Simulation summary

- CuAlTe2 (space group I-42d, #122), manganese on the copper site, 1 out of 8: HSE06 computed widest gap near the Fermi level 1.603 eV, computed gap between filled and empty levels 0.000 eV, net spin moment of the cell 4.001 μB, largest spin moment on one atom 4.181 μB; vs expt.: undoped CuAlTe2 (I-42d): band gap = 2.06 eV